Computed values

When the reaction O-H* + MoF6 → O-MoF5* + HF at a full inhibitor layer of acetic acid (bound by AcOH + OH* → C2H3O2* + H2O; 5.4 per nm²), less one molecule per cell, on amorphous Al2O3 surface bearing 7.2 OH groups per nm² (1.11 nm² surface unit cell, gas-phase pressure of 10 Pa) is calculated with transition-state theory on HSE06-D3(BJ)//r2SCAN+rVV10 (remark: not checked against measurements; one patch of a glass that a learned potential made; the reference layer relaxed to a lower form; the slab has a lower form; with estimated vibrations), the activation energy for reaction out of the adsorbed state from the Arrhenius equation at 400 °C is 1.86 eV, the log10 of the rate constant from the adsorbed state in s⁻¹ at 400 °C is -3.7, the decadic logarithm of the reverse reaction rate constant, k in s⁻¹, at 400 °C is 0.6 and the log10 of the reaction probability at 400 °C is -16.1.

We ran transition-state theory on HSE06-D3(BJ)//r2SCAN+rVV10 on the reaction Ru(tmm)(CO)3 → Ru(tmm)(CO)2* + CO (Ru(tmm)(CO)3 = tricarbonyl(trimethylenemethane)ruthenium) at a full inhibitor layer of HCOOH (bound by HCOOH + OH* → CHO2* + H2O; 1.4 per nm²) on methylated amorphous SiO2 (a model of SiOCH), with 2.8 Si-CH3 and 1.4 OH per nm² (1.45 nm² cell, gas at 10 Pa) (remark: not checked against measurements; an unconfirmed saddle; one patch of a glass that a learned potential made; the slab may have a lower form; with estimated vibrations) and found that its activation energy for reaction out of the adsorbed state from the Arrhenius equation at 250 °C is 1.77 eV, its log10 of the rate constant from the adsorbed state in s⁻¹ at 250 °C is -3.9, its decadic logarithm of the reverse reaction rate constant, k in s⁻¹, at 250 °C is 8.9 and its log10 of the reaction probability at 250 °C is -17.1.

We ran transition-state theory on optB88-vdW//r2SCAN+rVV10 on the reaction N-H* + MoCl5 → N-MoCl4* + HCl at a full inhibitor layer of hexafluoroacetylacetone (enol) (bound by Hhfac + NH2* → C5HO2F6* + NH3; 1.7 per nm²), less one molecule per cell, on amorphous Si3N4 with 4.3 NH2 and 4.3 NH per 100 Å² of surface (1.16 nm² surface unit cell, gas-phase pressure of 10 Pa) (remark: not checked against measurements; its edge-sharing tetrahedra may be unusually reactive; one patch of a glass that a learned potential made; the slab has a lower form; with estimated vibrations) and found that its activation energy for reaction out of the adsorbed state from the Arrhenius equation at 400 °C is 1.10 eV, its log10 of the rate constant from the adsorbed state in s⁻¹ at 400 °C is 5.0, its decadic logarithm of the reverse reaction rate constant, k in s⁻¹, at 400 °C is 10.4 and its log10 of the reaction probability at 400 °C is -3.1.

When the reaction Hf(OtBu)4 → C16H35HfO4* + H* (by C-H scission; Hf(OtBu)4 = tetrakis(tert-butoxo)hafnium) at a full inhibitor layer of butanal (bound by butanal → C4H7O* + ½ H2; 4.0 per nm²) on bare W(110) (1.48 nm² cell, gas at 10 Pa) is calculated with transition-state theory on rev-vdW-DF2//r2SCAN+rVV10 (remark: not checked against measurements; with estimated vibrations), the activation energy for reaction out of the adsorbed state from the Arrhenius equation at 250 °C is 2.39 eV, the log10 of the rate constant from the adsorbed state in s⁻¹ at 250 °C is -13.3, the decadic logarithm of the reverse reaction rate constant, k in s⁻¹, at 250 °C is 7.3 and the log10 of the reaction probability at 250 °C is -29.4.